Relaxed structures from a DFT study of these cases:
- C on O's site with added H near the interface of amorphous HfO2 on amorphous In3GaZn2O8
- C on O's site near the interface of amorphous HfO2 on amorphous In3GaZn2O8

They can include metastable forms and reference structures, such as a clean host or a free molecule. Learned potentials proposed many of the starting structures, and made any amorphous part.

A periodic cell (CGa10Hf40In30O159Zn20, charge -1, net moment 1 μB), relaxed in HSE06:
260
Lattice="11 0 0 0 11 0 0 0 26.6804" pbc="T T T"
In 1.643 9.252 0.228
O 4.291 5.755 0.308
O 4.961 0.063 0.54
O 3.406 8.286 0.675
Ga 0.78 4.076 0.753
In 9.597 1.806 0.924
O 10.469 5.398 0.921
Zn 5.01 1.918 1.108
O 0.361 7.787 1.094
O 6.985 5.317 1.43
Zn 6.864 7.409 1.443
O 7.404 9.678 1.438
O 8.816 7.359 1.552
In 9.556 9.405 1.766
In 1.847 0.946 1.929
O 0.538 2.58 1.897
In 4.788 9.508 1.915
O 0.635 10.222 1.869
O 1.888 5.056 1.98
In 3.61 6.521 2.079
Zn 7.161 0.423 2.252
In 8.851 5.278 2.348
O 3.499 2.167 2.426
Ga 0.679 6.461 2.385
O 9.18 0.424 2.471
O 6.396 2.295 2.514
Zn 5.903 4.144 2.455
O 9.123 3.219 2.781
O 5.314 7.628 2.754
O 3.049 10.409 2.897
O 2.068 7.369 3.232
Zn 2.972 3.825 3.293
O 4.557 5.039 3.441
O 5.715 10.702 3.504
O 10.444 5.986 3.654
In 1.464 9.253 3.671
Zn 4.161 0.838 3.814
O 10.192 9.105 3.865
Zn 7.716 2.431 3.983
In 10.942 3.359 4.006
O 7.842 5.619 4.244
O 0.59 1.288 4.295
In 9.871 0.119 4.518
In 5.702 6.568 4.674
In 9.174 7.394 4.671
O 1.794 3.977 4.783
O 7.21 8.092 4.839
O 7.943 0.678 4.949
In 6.558 9.937 5.281
O 3.393 1.323 5.459
O 7.027 3.08 5.707
O 9.754 3.667 5.659
O 3.762 6.878 5.665
O 1.774 9.268 5.715
Ga 8.04 4.647 5.859
In 1.452 1.157 6.237
In 2.551 5.234 6.262
O 4.653 9.703 6.268
O 6.267 5.501 6.37
O 10.587 0.029 6.522
O 9.85 7.926 6.543
Ga 3.28 8.448 6.49
Ga 4.17 0.397 6.86
Zn 5.472 3.58 6.903
In 7.553 1.396 6.997
Zn 0.271 9.168 6.975
O 7.36 10.318 7.158
O 5.481 1.549 7.373
O 8.768 5.329 7.438
O 3.802 4.247 7.53
O 0.974 5.488 7.521
In 10.493 3.968 7.691
O 2.653 0.303 7.865
O 0.784 2.257 7.916
Ga 9.108 7.058 7.945
O 8.991 2.293 8.134
Zn 6.4 5.992 8.21
O 2.766 8.095 8.223
In 10.259 0.56 8.567
O 7.501 7.555 8.741
O 6.336 4.012 8.851
O 0.453 9.761 8.855
Zn 1.445 6.706 9.013
In 6.953 9.687 9.062
Zn 2.1 1.943 9.339
O 10.361 7.01 9.291
Zn 5.32 1.264 9.392
In 2.59 9.79 9.491
O 7.181 0.963 9.598
In 4.293 4.453 9.582
O 4.818 10.345 9.563
O 9.023 9.982 9.724
O 9.981 4.241 9.801
O 5.275 6.376 9.849
O 3.956 2.448 9.896
In 7.962 3.257 9.896
O 2.657 5.662 10.285
Ga 10.485 8.78 10.271
O 10.375 1.198 10.503
O 2.282 0.451 10.72
O 1.273 8.009 10.696
Ga 9.777 5.916 10.799
In 7.012 7.081 11.005
O 1.655 3.007 11.137
In 3.801 7.178 11.133
O 6.504 9.058 11.061
In 8.428 0.448 11.218
O 7.991 5.286 11.187
O 9.148 7.673 11.363
In 10.623 3.057 11.51
Ga 5.055 10.114 11.539
O 3.464 9.117 11.602
Zn 0.712 0.367 11.788
In 3.503 1.922 11.934
C 8.406 2.492 12.067
O 4.051 4.071 12.126
O 10.812 9.683 12.096
O 5.364 0.867 12.189
In 2.033 4.785 12.161
O 10.878 5.26 12.174
O 5.408 6.782 12.561
In 1.384 8.356 12.771
Zn 8.104 4.277 12.936
O 7.914 10.476 12.976
O 10.934 1.579 13.083
O 2.63 6.619 13.201
In 9.178 8.783 13.157
Ga 4.987 5.122 13.269
O 2.621 1.027 13.6
O 5.156 9.848 13.662
O 6.422 4.174 13.828
O 10.775 7.517 13.881
Zn 9.176 1.754 13.968
O 1.229 3.968 13.985
Zn 5.897 8.085 14.022
Hf 6.378 0.398 14.131
O 7.738 7.714 14.094
Hf 0.018 5.601 14.401
Zn 3.378 10.406 14.382
O 9.137 4.835 14.477
O 2.248 8.798 14.71
Hf 1.103 1.931 14.752
O 4.35 5.33 15.018
O 5.253 1.951 15.095
O 8.122 0.69 15.191
Hf 3.193 7.022 15.343
O 0.689 0.086 15.53
O 10.286 2.583 15.487
Zn 8.303 6.697 15.552
O 4.935 8.01 15.731
Hf 5.844 3.92 15.773
O 1.537 5.974 15.852
O 2.478 2.365 16.235
O 6.014 10.761 16.162
O 10.059 6.003 16.326
O 7.501 2.869 16.416
O 7.015 5.436 16.434
O 3.296 10.65 16.393
Hf 9.231 3.978 16.468
Hf 1.432 9.762 16.69
Hf 4.408 1.244 16.819
O 7.676 7.943 17.077
Hf 7.89 0.926 17.17
O 2.598 7.821 17.335
Hf 5.884 8.984 17.28
O 4.66 3.449 17.362
O 10.893 8.309 17.354
O 0.179 4.096 17.575
O 9.57 10.688 17.603
Hf 0.665 6.411 17.661
Hf 2.067 3.301 17.913
O 9.286 2.063 18.245
O 6.018 1.311 18.254
O 8.679 4.67 18.283
Hf 9.117 8.827 18.304
Hf 7.104 6.04 18.384
O 5.355 7.332 18.426
O 7.324 10.077 18.493
O 1.434 10.624 18.526
O 3.425 1.867 18.68
O 2.22 5.194 18.717
O 4.683 9.797 18.784
O 0.932 2.102 19.071
Hf 10.544 0.537 19.236
Hf 3.552 8.071 19.211
Hf 5.251 2.981 19.421
Hf 10.112 3.654 19.43
O 6.112 4.746 19.414
O 10.715 5.857 19.522
O 8.394 7.206 19.494
O 1.498 7.717 19.761
O 10.17 9.451 19.905
Hf 2.644 0.576 20.081
Hf 6.267 10.993 20.127
O 6.828 2.251 20.499
Hf 1.553 5.775 20.631
O 3.704 6.628 20.62
O 9.939 1.929 20.701
O 4.591 1.061 20.75
O 8.782 4.45 20.778
O 2.991 9.599 20.762
O 0.775 0.129 20.997
O 0.573 3.978 21.005
O 4.34 3.708 21.127
O 7.991 10.859 21.054
Hf 9.314 6.34 21.152
Hf 0.738 9.055 21.225
O 2.357 1.927 21.645
O 5.849 9.604 21.663
Hf 7.462 3.452 21.941
O 0.123 6.973 21.892
Hf 0.409 2.127 22.048
O 8.024 7.612 22.073
Hf 4.42 5.527 22.198
O 6.434 5.184 22.39
O 2.299 5.668 22.509
Hf 7.965 9.571 22.523
Hf 4.045 9.217 22.632
Hf 4.132 2.193 22.657
O 10.104 9.389 22.724
O 2.003 8.582 22.836
O 8.89 5.419 23.075
O 4.037 0.134 23.17
O 6.166 2.333 23.217
O 4.824 7.358 23.24
O 8.804 2.664 23.274
O 4.048 4.09 23.613
O 0.582 0.667 23.687
O 0.376 3.235 23.787
Hf 7.266 6.6 23.787
Hf 1.352 6.895 23.8
O 8.504 10.913 24.166
O 7.212 8.621 24.285
Hf 9.678 4.235 24.54
O 3.18 1.934 24.607
Hf 10.412 10.233 24.572
Hf 7.488 1.716 24.671
O 3.824 9.227 24.811
O 6.072 0.214 24.94
O 10.941 5.915 24.907
O 5.765 5.83 25.009
O 2.805 6.318 25.021
Hf 1.1 1.902 25.25
O 0.541 8.522 25.196
Hf 4.067 0.174 25.276
O 8.012 3.51 25.5
O 8.412 6.217 25.474
Hf 3.793 4.314 25.58
Hf 4.485 7.386 25.57
Hf 7.253 9.878 26.033
O 10.757 0.568 26.118
O 10.553 3.128 26.194
O 9.253 9.147 26.166
O 2.098 3.529 26.277
Zn 6.725 4.692 26.305
Hf 10.004 7.119 26.33
O 5.238 3.19 26.378
O 2.302 0.304 26.48
O 7.908 0.955 26.607
O 5.977 8.329 26.606

A periodic cell (CGa10Hf40In30O159Zn20, charge -1, net moment 1 μB), relaxed in HSE06:
260
Lattice="11 0 0 0 11 0 0 0 26.6804" pbc="T T T"
In 1.643 9.253 0.224
O 4.295 5.756 0.301
O 4.958 0.068 0.529
Ga 0.776 4.081 0.75
O 3.407 8.288 0.663
In 9.591 1.815 0.93
O 10.46 5.399 0.913
Zn 5.013 1.922 1.103
O 0.368 7.784 1.083
O 6.988 5.328 1.427
Zn 6.867 7.421 1.438
O 7.4 9.684 1.431
O 8.819 7.367 1.539
In 9.55 9.414 1.767
In 1.841 0.949 1.915
O 0.536 2.584 1.894
In 4.781 9.515 1.904
O 0.626 10.224 1.855
O 1.889 5.067 1.962
In 3.607 6.526 2.07
Zn 7.159 0.432 2.248
In 8.853 5.281 2.349
O 3.494 2.17 2.406
Zn 5.907 4.152 2.45
Ga 0.681 6.468 2.38
O 9.175 0.428 2.471
O 6.394 2.304 2.511
O 5.308 7.635 2.735
O 9.118 3.22 2.782
O 3.038 10.412 2.881
O 2.068 7.38 3.224
Zn 2.97 3.827 3.269
O 4.554 5.044 3.427
O 5.703 10.714 3.483
O 10.445 6 3.644
In 1.452 9.263 3.663
Zn 4.147 0.843 3.8
O 10.189 9.115 3.863
Zn 7.705 2.441 3.994
In 10.937 3.354 4.006
O 7.854 5.615 4.244
O 0.572 1.287 4.303
In 9.852 0.123 4.529
In 5.708 6.58 4.645
O 1.789 3.994 4.748
In 9.175 7.397 4.668
O 7.215 8.104 4.773
O 7.925 0.688 4.946
In 6.55 9.937 5.25
O 3.365 1.332 5.436
O 3.763 6.895 5.631
O 7.037 3.085 5.725
O 9.77 3.696 5.663
O 1.758 9.285 5.706
Ga 8.049 4.653 5.872
In 1.435 1.141 6.248
In 2.551 5.253 6.217
O 4.639 9.714 6.226
O 6.276 5.539 6.343
O 10.564 0.033 6.534
O 9.849 7.914 6.542
Ga 3.271 8.459 6.462
Ga 4.154 0.404 6.823
Zn 5.469 3.591 6.866
In 7.529 1.356 7.031
Zn 0.256 9.174 6.972
O 7.359 10.269 7.117
O 5.457 1.549 7.354
O 3.795 4.257 7.484
O 8.766 5.315 7.471
O 0.982 5.504 7.482
In 10.523 3.975 7.691
O 2.655 0.299 7.853
O 0.785 2.252 7.93
Ga 9.13 7.046 7.958
O 8.981 2.303 8.117
Zn 6.354 6.066 8.168
O 2.772 8.095 8.194
In 10.244 0.575 8.586
O 7.519 7.556 8.746
O 6.3 4.078 8.765
O 0.465 9.778 8.845
Zn 1.458 6.717 8.97
In 6.985 9.668 9.052
O 10.409 7.041 9.285
Zn 5.287 1.215 9.371
Zn 2.059 1.946 9.389
O 7.128 0.795 9.486
In 4.294 4.459 9.53
In 2.582 9.794 9.474
O 4.759 10.286 9.603
O 9.053 9.996 9.738
In 7.969 3.427 9.778
O 10.067 4.285 9.797
O 5.262 6.41 9.833
O 3.95 2.449 9.88
O 2.663 5.651 10.251
Ga 10.516 8.807 10.266
O 10.402 1.198 10.525
O 2.302 0.438 10.745
O 1.378 8.046 10.67
Ga 9.816 5.931 10.801
In 7.014 7.085 11.008
In 3.778 7.204 11.098
O 6.549 9.071 11.089
In 8.378 0.501 11.193
O 1.606 2.958 11.213
O 8.032 5.341 11.187
O 9.201 7.696 11.339
Ga 5.072 10.1 11.544
In 10.537 3.027 11.586
C 8.298 2.567 11.734
Zn 0.719 0.394 11.812
O 3.504 9.101 11.768
In 3.556 1.909 11.92
O 4.052 4.056 12.118
In 2.034 4.781 12.102
O 10.866 9.674 12.096
O 5.405 0.842 12.193
O 10.911 5.286 12.194
O 5.384 6.776 12.548
In 1.428 8.38 12.774
Zn 8.165 4.129 12.93
O 8.026 10.539 13.019
In 9.189 8.768 13.123
O 10.91 1.531 13.176
Ga 5.019 5.101 13.242
O 2.572 6.585 13.233
O 2.707 1.036 13.623
O 5.253 9.856 13.719
O 6.472 4.177 13.802
O 10.787 7.55 13.899
O 1.289 3.974 13.984
Zn 5.915 8.047 14.019
O 7.762 7.671 14.069
Hf 6.445 0.39 14.163
O 9.248 4.685 14.448
Hf 0.048 5.637 14.379
Zn 3.444 10.376 14.376
Zn 9.864 0.786 14.678
Hf 1.264 2.074 14.683
O 2.28 8.792 14.725
O 4.377 5.304 14.996
O 5.295 1.944 15.08
Hf 3.204 6.99 15.328
O 0.584 0.017 15.421
O 8.166 0.452 15.352
Zn 8.321 6.698 15.563
O 10.502 2.477 15.671
Hf 5.895 3.906 15.746
O 4.939 7.998 15.726
O 1.552 5.948 15.862
O 2.536 2.396 16.249
O 5.958 10.781 16.203
O 10.067 5.983 16.286
O 7.565 2.815 16.358
Hf 9.313 3.898 16.428
O 7.012 5.444 16.411
O 3.234 10.705 16.369
Hf 1.424 9.761 16.656
Hf 4.428 1.253 16.816
O 7.687 7.949 17.068
Hf 7.87 0.915 17.275
O 2.583 7.828 17.326
O 10.883 8.301 17.345
Hf 5.886 8.97 17.276
O 4.747 3.425 17.352
O 0.189 4.126 17.611
O 9.581 10.688 17.64
Hf 0.663 6.406 17.658
Hf 2.052 3.302 17.933
O 8.69 4.647 18.225
O 6.017 1.304 18.294
O 9.279 2.053 18.289
Hf 9.12 8.819 18.314
Hf 7.122 6.016 18.366
O 5.356 7.329 18.418
O 7.323 10.068 18.509
O 1.422 10.632 18.5
O 3.431 1.886 18.685
O 2.234 5.19 18.723
O 4.673 9.796 18.77
O 0.931 2.1 19.084
Hf 3.55 8.07 19.2
Hf 10.549 0.531 19.263
Hf 5.259 2.99 19.429
Hf 10.099 3.662 19.436
O 6.12 4.753 19.419
O 10.712 5.87 19.522
O 8.393 7.195 19.483
O 1.498 7.717 19.757
O 10.17 9.437 19.921
Hf 2.645 0.58 20.073
Hf 6.252 10.982 20.147
O 6.828 2.263 20.516
Hf 1.554 5.78 20.633
O 3.702 6.635 20.62
O 9.942 1.937 20.723
O 8.758 4.468 20.75
O 4.587 1.06 20.756
O 2.988 9.601 20.755
O 0.783 0.124 20.998
O 0.565 3.991 21.006
O 4.333 3.716 21.126
Hf 9.315 6.347 21.149
O 7.986 10.865 21.057
Hf 0.747 9.05 21.227
O 2.358 1.932 21.637
O 5.845 9.597 21.663
O 0.125 6.978 21.894
Hf 7.467 3.466 21.953
Hf 0.415 2.138 22.056
O 8.029 7.617 22.068
Hf 4.418 5.533 22.196
O 6.43 5.193 22.39
O 2.297 5.671 22.509
Hf 7.979 9.575 22.526
Hf 4.04 9.219 22.633
Hf 4.132 2.2 22.657
O 10.105 9.395 22.728
O 2.005 8.584 22.836
O 8.885 5.408 23.06
O 4.035 0.138 23.166
O 6.164 2.346 23.221
O 4.821 7.363 23.241
O 8.804 2.67 23.284
O 4.046 4.096 23.611
O 0.582 0.675 23.686
O 0.377 3.246 23.788
Hf 7.266 6.604 23.783
Hf 1.351 6.897 23.803
O 8.505 10.92 24.168
O 7.217 8.625 24.278
Hf 9.672 4.244 24.548
O 3.179 1.94 24.603
Hf 10.413 10.241 24.577
Hf 7.484 1.723 24.675
O 3.822 9.232 24.807
O 6.071 0.217 24.933
O 10.941 5.92 24.904
O 5.769 5.837 25.005
O 2.804 6.319 25.02
O 0.541 8.527 25.191
Hf 4.066 0.179 25.271
Hf 1.097 1.907 25.251
O 8.008 3.516 25.506
O 8.419 6.214 25.459
Hf 3.79 4.316 25.578
Hf 4.486 7.389 25.565
Hf 7.252 9.884 26.028
O 10.754 0.576 26.118
O 10.549 3.131 26.192
O 9.253 9.152 26.161
O 2.095 3.53 26.275
Zn 6.718 4.698 26.307
Hf 10.002 7.126 26.33
O 5.239 3.192 26.369
O 2.298 0.307 26.47
O 7.904 0.961 26.608
O 5.979 8.334 26.594

A periodic cell (CGa10Hf40In30O159Zn20, charge -2), relaxed in HSE06:
260
Lattice="11 0 0 0 11 0 0 0 26.6804" pbc="T T T"
In 1.643 9.252 0.227
O 4.29 5.754 0.303
O 4.963 0.06 0.539
O 3.405 8.283 0.671
Ga 0.778 4.074 0.75
In 9.595 1.805 0.926
O 10.467 5.397 0.918
Zn 5.016 1.914 1.115
O 0.359 7.785 1.091
O 6.986 5.311 1.427
Zn 6.864 7.405 1.44
O 7.406 9.68 1.436
O 8.814 7.356 1.545
In 9.556 9.4 1.769
In 1.841 0.945 1.946
O 0.536 2.579 1.89
In 4.79 9.505 1.914
O 0.637 10.217 1.867
O 1.888 5.052 1.975
In 3.612 6.515 2.077
Zn 7.168 0.418 2.272
In 8.851 5.275 2.349
O 3.501 2.161 2.427
Ga 0.678 6.457 2.38
O 9.185 0.42 2.472
O 6.401 2.29 2.524
Zn 5.916 4.139 2.467
O 5.314 7.623 2.746
O 9.121 3.215 2.779
O 3.052 10.403 2.896
O 2.069 7.364 3.221
Zn 2.976 3.82 3.293
O 4.558 5.034 3.433
O 5.72 10.695 3.503
O 10.443 5.987 3.65
In 1.465 9.247 3.67
Zn 4.167 0.829 3.821
O 10.193 9.101 3.861
Zn 7.723 2.429 4.006
In 10.94 3.357 4.012
O 7.839 5.612 4.239
O 0.603 1.284 4.278
In 9.876 0.118 4.524
In 5.706 6.57 4.674
In 9.174 7.389 4.681
O 1.795 3.976 4.776
O 7.213 8.098 4.813
O 7.952 0.681 4.96
In 6.57 9.941 5.29
O 3.409 1.324 5.461
O 3.768 6.875 5.645
O 7.029 3.075 5.726
O 9.749 3.66 5.657
O 1.785 9.239 5.703
Ga 8.037 4.646 5.865
In 1.466 1.182 6.235
In 2.549 5.238 6.261
O 4.658 9.706 6.255
O 6.27 5.508 6.368
O 10.619 0.022 6.504
O 9.845 7.94 6.541
Ga 3.295 8.442 6.486
Ga 4.171 0.392 6.876
Zn 5.475 3.577 6.913
Zn 0.295 9.149 6.969
In 7.545 1.394 7.056
O 7.371 10.31 7.156
O 5.472 1.551 7.39
O 8.778 5.352 7.416
O 3.807 4.258 7.521
O 0.966 5.51 7.498
In 10.486 3.974 7.711
O 2.641 0.289 7.853
O 0.812 2.289 7.891
Ga 9.111 7.073 7.954
O 9.003 2.29 8.161
Zn 6.401 6 8.214
O 2.789 8.081 8.214
In 10.266 0.534 8.536
O 7.497 7.562 8.735
O 6.341 4.021 8.845
O 0.472 9.73 8.835
Zn 1.442 6.706 9.007
In 6.967 9.697 9.081
O 10.37 7.032 9.291
Zn 5.317 1.265 9.427
Zn 2.061 1.939 9.375
In 2.595 9.779 9.489
O 7.17 0.895 9.57
In 4.292 4.457 9.576
O 4.803 10.336 9.552
O 9.039 9.982 9.715
O 10.003 4.287 9.785
O 3.945 2.459 9.902
O 5.266 6.378 9.851
In 7.95 3.331 9.976
O 2.652 5.649 10.273
Ga 10.492 8.783 10.264
O 10.522 1.122 10.44
O 2.344 0.441 10.732
O 1.321 8.009 10.682
Ga 9.782 5.922 10.811
In 7.001 7.086 11.018
In 3.778 7.184 11.122
O 6.485 9.051 11.065
In 8.499 0.52 11.189
O 1.621 2.991 11.157
O 7.99 5.315 11.188
O 9.141 7.686 11.357
In 10.584 2.976 11.514
Ga 5.046 10.121 11.529
O 3.472 9.117 11.636
Zn 0.766 0.318 11.781
In 3.506 1.934 11.951
C 8.507 2.534 12.015
O 4.017 4.078 12.149
In 1.993 4.783 12.143
O 10.828 9.646 12.071
O 5.363 0.873 12.169
O 10.914 5.371 12.189
O 5.378 6.793 12.568
In 1.37 8.328 12.777
Zn 8.012 4.186 12.932
O 7.92 10.507 12.938
O 10.994 1.416 13.142
In 9.168 8.805 13.141
O 2.629 6.614 13.211
Ga 4.919 5.154 13.296
O 2.677 1.053 13.645
O 5.171 9.873 13.674
Zn 9.195 1.755 13.899
O 6.367 4.25 13.873
O 10.752 7.552 13.923
O 1.194 3.961 13.977
Zn 5.88 8.1 14.013
Hf 6.401 0.421 14.093
O 7.724 7.759 14.104
Hf 10.981 5.606 14.369
Zn 3.39 10.405 14.384
O 9.097 4.848 14.463
Hf 1.098 1.933 14.744
O 2.24 8.811 14.719
O 5.265 1.964 15.106
O 4.301 5.331 15.059
O 8.134 0.716 15.17
Hf 3.175 7.028 15.351
O 10.274 2.599 15.468
Zn 8.279 6.684 15.521
O 0.704 0.112 15.607
O 4.926 8.018 15.731
Hf 5.823 3.932 15.788
O 1.508 5.984 15.834
O 2.498 2.355 16.244
O 6.046 10.773 16.167
O 10.034 6 16.327
O 7.485 2.879 16.431
Hf 9.221 3.978 16.446
O 6.995 5.448 16.446
O 3.322 10.629 16.412
Hf 1.445 9.755 16.698
Hf 4.404 1.245 16.811
Hf 7.881 0.925 17.143
O 7.671 7.945 17.078
O 2.6 7.805 17.345
Hf 5.883 8.992 17.27
O 4.633 3.467 17.387
O 10.894 8.302 17.364
O 0.182 4.095 17.571
Hf 0.644 6.392 17.638
O 9.561 10.684 17.598
Hf 2.079 3.297 17.909
O 9.289 2.056 18.24
O 6.01 1.315 18.257
O 8.678 4.666 18.28
Hf 9.114 8.825 18.296
Hf 7.103 6.041 18.385
O 5.356 7.335 18.429
O 7.321 10.076 18.502
O 1.442 10.607 18.547
O 3.425 1.861 18.689
O 2.213 5.195 18.715
O 4.686 9.794 18.795
O 0.933 2.097 19.066
Hf 10.542 0.537 19.222
Hf 3.557 8.069 19.209
Hf 5.249 2.982 19.418
Hf 10.108 3.649 19.413
O 6.117 4.745 19.426
O 10.712 5.859 19.523
O 8.395 7.206 19.497
O 1.503 7.723 19.783
O 10.165 9.453 19.905
Hf 2.642 0.572 20.082
Hf 6.266 10.993 20.121
O 6.828 2.249 20.5
Hf 1.55 5.774 20.62
O 3.709 6.623 20.618
O 9.935 1.925 20.694
O 4.592 1.06 20.757
O 8.786 4.446 20.777
O 2.995 9.601 20.773
O 0.771 0.132 21
O 0.57 3.974 21.002
O 4.336 3.706 21.129
Hf 9.314 6.337 21.145
O 7.983 10.862 21.064
Hf 0.735 9.058 21.221
O 2.355 1.926 21.648
O 5.848 9.6 21.668
Hf 7.46 3.453 21.934
O 0.117 6.971 21.897
Hf 0.404 2.128 22.038
O 8.022 7.608 22.074
Hf 4.417 5.525 22.192
O 6.431 5.183 22.39
O 2.297 5.667 22.503
Hf 7.958 9.568 22.522
Hf 4.043 9.218 22.63
Hf 4.13 2.191 22.654
O 10.098 9.387 22.727
O 1.998 8.584 22.84
O 8.886 5.415 23.075
O 4.035 0.133 23.174
O 6.164 2.335 23.218
O 4.819 7.357 23.243
O 8.803 2.661 23.27
O 4.045 4.089 23.612
O 0.579 0.665 23.688
O 0.372 3.232 23.784
Hf 7.264 6.597 23.785
Hf 1.349 6.894 23.791
O 8.5 10.911 24.168
O 7.207 8.619 24.287
Hf 9.677 4.233 24.535
O 3.179 1.934 24.609
Hf 10.409 10.231 24.57
Hf 7.487 1.715 24.667
O 3.821 9.228 24.814
O 6.07 0.215 24.939
O 10.939 5.913 24.904
O 5.764 5.828 25.009
O 2.803 6.317 25.018
Hf 1.097 1.898 25.249
O 0.537 8.52 25.197
Hf 4.065 0.175 25.278
O 8.008 3.511 25.494
O 8.411 6.219 25.472
Hf 3.791 4.312 25.577
Hf 4.483 7.385 25.565
Hf 7.251 9.88 26.033
O 10.755 0.566 26.119
O 10.549 3.126 26.191
O 9.25 9.146 26.164
O 2.093 3.531 26.269
Zn 6.72 4.687 26.305
Hf 10.002 7.119 26.327
O 5.234 3.186 26.38
O 2.301 0.305 26.481
O 7.907 0.958 26.604
O 5.975 8.329 26.606
